Calculated properties

Task: estimate the PBE+SOC result for CdSr (Pm-3m).
Answer: calculated energy gap 0.00 eV

Q: What does PBE0 give for antifluorite magnesium stannide (at 4.5 GPa)?
A: The calculated energy gap is 0.95 eV.
Experimentally, Mg2Sn (antifluorite, Fm-3m) at ambient pressure has a band gap of 0.21 eV (298 K).

Task: estimate the PBEsol result for TiSiN2O (Cc) (-1% uniaxial deformation along [001]).
Answer: calculated energy gap 2.52 eV

Q: What does LDA give for ordered In0.5Al0.5N (R3m)?
A: The calculated energy gap is 0.95 eV.
Experiment gives In0.5Al0.5N (alloy, wurtzite, P63mc) an optical gap of 2.56 eV (film, sputtered on sapphire, degenerate n-type 10^20-10^21 cm-3, Burstein-Moss shifted).